Simulation summary

[DD-RSH-CAM] ordered Hg0.25Cd0.75Te (space group #38), using the HgZn3Te4 cell parameters: calculated smallest direct gap = 1.620 eV; vs lab value: Hg0.25Cd0.75Te (alloy, F-43m): optical gap = 1.03 eV (film, electrodeposited, annealed at 300 C, optical absorption)
[r2SCAN] CaPdO3 (calcium palladium oxide) (space group #182): calculated smallest direct gap = 2.110 eV